## reconstructed bare β-Ga2O3(010) after substitution of F for O (7.3 O sites per nm², 2 F per site), reaction O(surface) + F2(g) → 2 F(surface) + 1/2 O2(g), simulation cell with a 1.37 nm² cross-section parallel to the surface
rev-vdW-DF2//r²SCAN+rVV10 results
remark: not checked against measurements; a rebuilt layer, which a real surface needn't reach
avg. reaction energy, zero to current coverage: -4.60 eV

## bare C54-TiSi2(001), inhibitor layer of bis(dimethylamino)dimethylsilane (bound by SiMe2(NMe2)2 → SiC4H12N* + C2H6N*), 1.57 nm² cell
rev-vdW-DF2//r²SCAN+rVV10 results
remark: r2SCAN+rVV10 missed its lab check on layers' densities and losses; the slab has a lower form
reaction energy per added molecule from 0 to 0.6 per nm²: -2.14 eV
reaction energy per added molecule from 0.6 to 1.3 per nm²: -2.03 eV
reaction energy per added molecule from 1.3 to 1.9 per nm²: 0.77 eV

## α-cristobalite SiO2(101) surface with 4.9 single silanol groups per nm², band of the O-H stretch of weakly hydrogen-bonded OH bonded to Si (4 modes per cell) at the reacting site before the step O-H* + MoOCl4 → O-MoOCl3* + HCl, cell covering 1.6 square nanometres
r²SCAN+rVV10 results
remark: such values missed their lab check in r2SCAN+rVV10; rough for a hydrogen-bonded group
anharmonicity-corrected wavenumber (Morse model): 3498 cm-1

## adsorbate-free Ru(0001), W atom (in C10H24N3W; bonded to 3 N, and to Ru of the surface) of reacted W(NtBu)2(NMe2)2 (split into C10H24N3W (on Ru) and C2H6N (on Ru)), areal coverage of 0.63 per square nanometer
RPBE ΔSCF on r²SCAN+rVV10 geometries results
remark: not checked against measurements; other products may be lower; less sure for a transition metal in a compound
core-level W 4f7/2 binding-energy shift (relative to W bonded to 4 N in gaseous W(NtBu)2(NMe2)2, after adding the adsorbate-free surface's work function): -1.00 eV

## pair of neutral Fe and Nb atoms in vacuum, zero of energy at infinitely separated atoms, lowest electronic state obtained
scalar-relativistic MP2 results
remark: not checked against measurements; less sure, as one determinant describes the pair poorly; far from CCSD(T), as second order isn't enough
E_int at R = 1.3 Å: 7.806 eV
E_int at R = 1.5 Å: -6.088 eV
E_int at R = 1.6 Å: -5.996 eV

## amorphous InGaZnO4 (cooled at 270 K/ps), In atom (with a share of the trapped electrons; neighbours O at 2.05, 2.13, 2.26 and 2.32 Å; nearest metal In at 2.76 Å; 2.5 Å from the defect) at interstitial H (charge -1; as a hydroxyl; nearest metals In at 2.5 Å, In at 2.5 Å, In at 2.8 Å, Zn at 2.8 Å and In at 3.0 Å)
r2SCAN results
remark: a learned potential made the glass; metals trap two of the electrons, and in HSE06 such forms are almost never as stable as charge +1
change in s-orbital occupation in the atomic sphere relative to the same atom in the defect-free structure: 0.09

## adlayer of MoCp on Mo(321), 1.67 nm² of surface per periodic cell
optB88-vdW//rev-vdW-DF2 results
remark: not checked against measurements; at best metastable in rev-vdW-DF2; a forced packing, past saturation
E_form per adsorbate (mean, 5.4 nm⁻², reference states Mo(s), CH4(g), H2(g)): 5.96 eV

## bond-breaking step CH4* → CH3* + hydrogen adatom on iridium (111) with a preadsorbed CH3C density of 5.8 nm⁻², 1.03 nm² of surface per periodic cell
harmonic transition-state theory on RPBE//rev-vdW-DF2 results
remark: the reactant is unbound in this method, so this means little
log₁₀ of the forward rate constant k_f (s⁻¹) at 200 °C: -2.1
log₁₀ of the forward rate constant k_f (s⁻¹) at 300 °C: 0.1
log₁₀ of the forward rate constant k_f (s⁻¹) at 400 °C: 1.7

## hydroxylated monoclinic HfO2(-111) slab carrying 2.3 bridging and 2.3 terminal OH groups per square nanometer, band of the O-H stretch of hydrogen-bonded OH bonded to two Hf (one mode per cell) at the reacting site before the step Mo(CO)6 → Mo(CO)5* + CO, cell covering 1.3 square nanometres
rev-vdW-DF2 results
⟨d⟩ of the stretching bonds: 1.012 Å

## (0001) facet of LaF3, top La atom (originally bonded to 9 F) carrying 1 py (py = pyridine), simulation cell with a 1.33 nm² cross-section parallel to the surface
r²SCAN+rVV10 results
Bader partial charge on the lanthanum atom: 2.38 e
total ligand charge by Bader partitioning: 0.07 e
displacement of the La atom toward the vacuum: 0.09 Å
shortest surface bond of the La atom: 2.41 Å
N_b(La–surface), remaining: 9

## S on Pt's site in free-standing monolayer 1T-PtS2
r²SCAN+rVV10 with spin–orbit coupling results
remark: such values missed their lab check
(-/0) level relative to the valence band maximum: 2.27 eV
(-/0) level's depth below the conduction band minimum: -0.26 eV
ε(0/-1) vs. vacuum: -4.33 eV

## gaseous TeHBr, name: bromohydridotellurium
ωB97M-V//ωB97X-D3(BJ) results
Te 5p weight in the excess-electron MO of the relaxed anion: 63 %
Br 4p weight in the excess-electron MO of the relaxed anion: 33 %
rms radius of the anion orbital holding the extra electron after geometry relaxation: 2.3 Å

## MoOCl* → MoCl* + O* on the Si-terminated tetragonal MoSi2(112) surface
r²SCAN+rVV10//rev-vdW-DF2 results
remark: the same calculation in rev-vdW-DF2 missed its lab check
E_a from the adsorbed reactant: 1.19 eV

## Al(CH3)2* + WO2Cl2* → Al(CH3)2Cl* + WO2Cl* on W(110)
harmonic transition-state theory on r²SCAN+rVV10//rev-vdW-DF2 results
remark: the same calculation in rev-vdW-DF2 missed its lab check on barriers; only an estimate, as no saddle converged
300 °C reverse rate constant per site at unit coverages, log10(k/s⁻¹): 8.1

## decomposition of chemisorbed or physisorbed C2H6 to surface-bound C2H5 and H on Co/Si-terminated CoSi(100)
rev-vdW-DF2 results
d(C–H) at the transition state for the bond being cleaved: 1.69 Å
modulus of the imaginary harmonic frequency of the transition structure on a rigid slab: 657 cm-1
q_ads(TS), net Bader charge: -0.27 e
ZPE(TS) − ZPE(reactant state): -0.12 eV

## ZnTe, Te-site P (P(Te))
r²SCAN+rVV10 with HSE06 band edges + a hydrogenic model with r²SCAN's band mass results
remark: spin-orbit coupling matters here, and is left out; this method missed its lab check
(-/0) level relative to the valence band maximum: 0.07 eV
(-/0) level's depth below the conduction band minimum: 2.25 eV
experiment: ZnTe (F-43m): defect level above the valence band 63.5 meV (for P, acceptor)

## aqueous conversion of [Zn(C2H3O2)(H2O)5]⁺ (octahedral, singlet, ligand bound by 1 carboxyl O) to [Zn(C2H3O2)(H2O)3]⁺ (trigonal bipyramidal, singlet, ligand bound by 2 carboxyl O), balanced by liquid water; ligand, in any protonation state: acetate
LC-ωPBE-D3(BJ)/SMD//B3LYP-D4 with no outer waters results
remark: not checked against measurements
standard Gibbs energy change at 25 °C: -0.1 kJ/mol

## 4H-SiC [No. 186], C-O pair (C(i)–O(i)), 4H polytype, charge +1, spin 1/2, about Cs symmetry, nucleus: Si with 4 C at 1.85 to 1.89 Å, 2.46 Å from the atom with the most spin, mean of 2 alike
HSE06 results
net spin within the atom's Voronoi cell: 0.032 electrons
net s-electron spin within the atom's projector augmented-wave sphere: 0.004 electrons
PAW-sphere p spin population of the atom: 0.009 electrons
N_d↑ − N_d↓ in the atom's PAW sphere: 0.008 electrons

## amorphous Si3N4 with 4.3 NH2 and 4.3 NH per nm², (dimethylamino)dimethyl(3,3,3-trifluoropropyl)silane adsorbed, 1.16 nm² cell, gas at 10 Pa
transition-state theory on optB88-vdW//r²SCAN+rVV10 results
remark: not checked against measurements; one patch of a glass that a learned potential made; the slab has a lower form
log10 of the fractional coverage of physisorbed or chemisorbed intact molecules in equilibrium with the gas at 250 °C, not counting reactions: -5.4

## amorphous In-Ga mixed oxide with a molar In-to-Ga ratio of 1:2, Ga atom (neighbours O at 1.79, 1.83 and 1.88 Å; nearest metal Ga at 2.85 Å; 1.74 Å from the defect) at an O vacancy (charge +1; the missing O was bonded to 2 Ga; nearest metals Ga at 1.7 Å, Ga at 1.9 Å, Ga at 2.6 Å, In at 3.3 Å and In at 3.6 Å)
HSE06 on r²SCAN geometries results
remark: not checked against measurements; a learned potential made the glass; this method's Ga and In couplings were 30 to 70% too small in two measured radicals; the isotropic part lacks core polarization; this form is never the stable one in HSE06
⁶⁹Ga isotropic hyperfine coupling constant: 673 MHz
gallium-69 principal hyperfine value of least magnitude: 616 MHz
intermediate-magnitude principal component of the gallium-69 hyperfine interaction: 622 MHz
principal ⁶⁹Ga HFCC (largest in magnitude): 780 MHz

## dissociation of an isolated POCl molecule into PCl and O⁻ upon capture of a free electron
CCSD(T)//ωB97X-D3(BJ) results
remark: not checked against measurements
0 K thermochemical limit for the reaction: 5.10 eV

## wurtzite-structure Al0.75Sc0.25N with 6.25% anion-site occupancy by oxygen and 2.08% charge-compensating metal-site vacancies, (0001) film, in-plane biaxial strain +2%, a single quasi-random Al35Sc12N45O3 configuration
r2SCAN results
remark: not checked against measurements
longitudinal sound velocity v_33^D: 8.98 km/s

## reaction Cu(acac)2* → Cu(acac)* + acac* on Al-terminated θ-CuAl2(001) precovered with 5.5 CH3 per nm², 1.83 nm² cell, acac: acetylacetonate
rev-vdW-DF2 results
remark: this method missed its lab check on clean surfaces' barriers; the saddle has no imaginary mode on a rigid slab; the surface itself rearranges; the layer rearranges into a higher form than its reference, and a lower one may exist
transition-state energy relative to the gas-phase reactant: -2.90 eV

## ligand-exchange pathway from WOCl4 + AlI3 to WOCl3I + AlClI2 in the gas phase
ωB97M-V on a saddle from the learned potential OrbMol-v2 results
remark: not checked against measurements; DFT didn't confirm this saddle
saddle-point electronic energy on the singlet PES relative to the reactant asymptote: -19.9 kJ/mol